formula & space group & method & formation energy from the elements [eV/atom] \\
\hline
Ag5 B1 S4 & Pmmn & DFT-r2SCAN & -0.20 \\
Nb$_2$CoPt$_9$ intermetallic & P4/mmm & DFT-r2SCAN & -0.52 \\
Sr$_2$SnGe$_2$ (strontium tin germanide) & P4/mbm & DFT-r2SCAN & -0.61 \\
Ba3Po2Se & P-3m1 & r2SCAN+rVV10 & -2.02 \\
Ti2PdIn & P4/mmm & DFT-r2SCAN & -0.42 \\
ScNiGe (scandium nickel germanide) & Pnma & DFT-r2SCAN & -0.85 \\
Hf2ZrNi4Bi2Sb2 & I-42m & DFT-r2SCAN & -0.55 \\
Ca2PtCu2 & Immm & DFT-r2SCAN & -0.47 \\